First-principles data

Crystal  Space group  Case  Method  Remark  Result
barium titanium oxide BaTiO3  P4mm, tetragonal  tetragonal perovskite structure, in shear on (011) along [100], other stresses relaxed  r2SCAN meta-GGA  in r2SCAN the structure is unstable, or nearly so, even before it's strained  strain energy (at 14% shear strain) 75.9 meV/atom; strain energy (at 15.8% shear strain) 95.8 meV/atom; strain energy (at 17.5% shear strain) 116.2 meV/atom; strain energy (at 21% shear strain) 156.0 meV/atom
titanium oxide TiO2  P42/mnm, tetragonal  rutile-type structure, in tension along [100], other stresses relaxed  r2SCAN meta-GGA  -  strain energy (at 1% tensile strain) 0.5 meV/atom
RuO2  P42/mnm  rutile-type structure, in tension along [100], other stresses relaxed  r2SCAN meta-GGA  run without spin, though a magnetic state lies lower at the highest stress  strain energy (at 15% tensile strain) 102.8 meV/atom
zinc telluride ZnTe  F-43m, cubic  in shear on (111) along [-1-12], other stresses relaxed  r2SCAN meta-GGA  -  strain energy (at 1.4% shear strain) 0.4 meV/atom; strain energy (at 3.5% shear strain) 2.3 meV/atom; strain energy (at 7% shear strain) 9.3 meV/atom; strain energy (at 10.5% shear strain) 21.4 meV/atom; strain energy (at 14% shear strain) 39.0 meV/atom; strain energy (at 17.5% shear strain) 62.1 meV/atom
potassium tantalum oxide KTaO3  Pm-3m, cubic  cubic perovskite structure, in tension along [100], other stresses relaxed  r2SCAN meta-GGA  past the first instability in r2SCAN  strain energy (at 15% tensile strain) 237.9 meV/atom; strain energy (at 17.5% tensile strain) 300.0 meV/atom; strain energy (at 20% tensile strain) 363.6 meV/atom; strain energy (at 22.5% tensile strain) 427.7 meV/atom; strain energy (at 25% tensile strain) 491.6 meV/atom; strain energy (at 27.5% tensile strain) 554.6 meV/atom
CoFe  Pm-3m  in tension along [111], other stresses relaxed  DFT (PBEsol)  past the first instability in PBEsol  strain energy (at 20% tensile strain) 263.6 meV/atom; strain energy (at 22.5% tensile strain) 311.1 meV/atom; strain energy (at 25% tensile strain) 358.7 meV/atom; strain energy (at 27.5% tensile strain) 405.9 meV/atom; strain energy (at 30% tensile strain) 452.6 meV/atom; strain energy (at 32.5% tensile strain) 498.4 meV/atom
zirconium carbide ZrC  Fm-3m, cubic  in shear on (001) along [110], other stresses relaxed  r2SCAN meta-GGA  -  strain energy (at 1.4% shear strain) 1.3 meV/atom; strain energy (at 3.5% shear strain) 8.2 meV/atom; strain energy (at 7% shear strain) 32.8 meV/atom; strain energy (at 10.5% shear strain) 73.2 meV/atom; strain energy (at 14% shear strain) 128.1 meV/atom; strain energy (at 17.5% shear strain) 195.9 meV/atom
Pd2Si  P-62m  Fe2P-type structure, in shear on (11-20) along [0001], other stresses relaxed  r2SCAN meta-GGA  -  strain energy (at 1.4% shear strain) 0.9 meV/atom; strain energy (at 3.5% shear strain) 5.6 meV/atom; strain energy (at 7% shear strain) 22.0 meV/atom; strain energy (at 8.8% shear strain) 33.7 meV/atom; strain energy (at 10.5% shear strain) 47.4 meV/atom; strain energy (at 12.2% shear strain) 62.9 meV/atom